Simulation summary

Calculations on a neutral Ti vacancy (site 2 of 2) in Ti3GeO8 (Cmmm) (24-atom cell) with HSE06 yield a computed maximum gap around the Fermi energy of 2.160 eV, a computed HOMO-LUMO energy gap ΔEHL of 0.000 eV, a total spin moment per cell of 4 μ_B and a maximum atom-resolved spin moment of 0.915 μ_B.
With MEAM (force field), we obtain for Ca3Mg4 (I4/mmm) (remark: doubtful: it relaxed to a cell whose proportions differ from the given one's by over 8%) a GH of 15.25 GPa, a VRH Young's modulus of 38.95 GPa, a single-crystal elastic constant C11 of 41.66 GPa, a single-crystal elastic constant C12 of 28.75 GPa, a single-crystal elastic constant C13 of 18.88 GPa and a single-crystal elastic constant C33 of 45.78 GPa.
Calculations on a (001) slab of orthorhombic CaIrInGa2Al (Pmma) (slab thickness = 21.3 Å) with OFR2 yield an E_vac − EF of 3.16 eV.
Calculations on tetragonal La4Ag2O (I4/mmm) with r2SCAN yield a near-Fermi-level density of states (DOS, window half-width ≈ 0.2 eV) of 0.828 states/eV per atom.
Calculations on a neutral H interstitial in NaSrVF6 (P312) (27-atom cell) with HSE06 yield a computed HOMO-LUMO energy gap ΔEHL of 0.724 eV, a total spin moment per cell of 7 μ_B and a maximum atom-resolved spin moment of 2.348 μ_B.
With r2SCAN+rVV10, we obtain for beta-TiCu4 a computed band gap Eg of 0.00 eV.
Calculations on a (100) slab of tetragonal Cu5GaAl2 (I4/mmm) (slab thickness = 8.4 Å) with PET-OMAD-S (machine-learned potential) yield a surface energy per unit area of 1.04 J/m2.
Calculations on trigonal Nb4W2Mo3 (P-3m1) with MACE-MPA-0 (machine-learned potential) yield a GH of 87.37 GPa, a VRH Young's modulus of 236.8 GPa, a single-crystal elastic constant C11 of 380.7 GPa, a single-crystal elastic constant C12 of 200.0 GPa, a single-crystal elastic constant C13 of 232.0 GPa and a single-crystal elastic constant C33 of 363.6 GPa.
With vdW-DF2, we obtain for monoclinic ZnMoO4 (zinc molybdate) (C2/c) a harmonic mean of the directional hole effective masses of 1.499 m_0.
Calculations on a neutral barium-site vacancy in rhombohedral BaMgS2O8 (R-3) (relative to the pure elements, supercell of 48 atoms) with TM (remark: doubtful: it includes the strain energy of another functional's geometry) yield a defect formation energy of 11.40 eV.
Calculations on a (110) slab of cubic MgZrPtAg (F-43m) (slab thickness = 9.3 Å) with mBEEF yield a near-Fermi-level density of states (DOS, window half-width ≈ 0.2 eV) of 0.628 states/eV per atom.
With HSE06, we obtain for the (11-20) surface of Ca4N2ClI (R-3m) (7.4 Å film) an ionization potential of 3.71 eV.
Calculations on a free-standing 2D crystal of trigonal Mn2NiO8 (P-3) (3 ML) with rVV10 yield an ionization potential of 7.80 eV.
With PBEsol, we obtain for a neutral gallium antisite on the indium site in monoclinic InGaAl2N4 (C2/m) (relative to the pure elements, supercell of 32 atoms) a defect formation energy of -1.07 eV.
With PET-OMat-S (machine-learned potential), we obtain for Hf5VRu4 (P4/mmm) (remark: not the ground state) a volume per atom of 17.2 Å^3/atom.
With mBEEF, we obtain for hexagonal Ti3Rh2In3 (P-62m) a near-Fermi-level density of states (DOS, window half-width ≈ 0.4 eV) of 0.570 states/eV per atom.
With PBEsol, we obtain for a (010) slab of monoclinic Cu2ZnSiS3Se (Cm) (slab thickness = 3.7 Å) a surface energy per unit area of 0.56 J/m2.
Calculations on a (110) slab of cubic Ca2PdAu (Fm-3m) (slab thickness = 5.0 Å) with r2SCAN yield a mean NN distance of 2.855 Å, a height difference between the highest and lowest nuclei in the film of 2.776 Å and a shortest interatomic contact of 2.829 Å.
Calculations on CdSnO3 (P21/m) with MACE-MPA-0 (machine-learned potential) yield a lowest zone-centre optic mode frequency (negative when imaginary) of 45.31 cm-1.
Calculations on orthorhombic MgRh2In (Cmcm) with SCAN+rVV10 (remark: doubtful: it includes the strain energy of another functional's geometry) yield an E_mix (ref. Rh3In and Mg3In, both P63/mmc) of -432.6 meV per atom.
With PET-OMAD-S (machine-learned potential), we obtain for germanium on the aluminum site in rhombohedral BaMgPdAl (R3m) (substitution level 1/8) an energy of substitution of -0.58 eV.
Calculations on a neutral magnesium-site vacancy (site 2 of 2) in monoclinic Mg2Sn3ZnO6 (Pm) (supercell of 24 atoms) with r2SCAN+rVV10 yield a computed maximum gap around the Fermi energy of 0.839 eV and a computed HOMO-LUMO energy gap ΔEHL of 0.839 eV.
Calculations on tin on the indium site in tetragonal Sr2Pt4Zn3In (P-4m2) (substitution level 1/4) with r2SCAN+D3(BJ)-ATM yield an energy of substitution of -0.07 eV.
Calculations on monoclinic HgPtCl6 (C2/m) with HSE06+D3 yield a computed direct band gap of 2.583 eV.